- BaPbBr3Cl (space group Pmn21): at 0 K, r²SCAN largest clamped electro-optic coefficient 11.50 pm/V, maximum ratio of clamped n³r to the dielectric constant in the field direction 8.14 pm/V, clamped Pockels figure of merit n³r maximised over direction 98.2 pm/V
- ScTaC2 (space group R-3m, No. 166): DFT-r2SCAN bulk resistivity at room temperature 18.1 μΩ·cm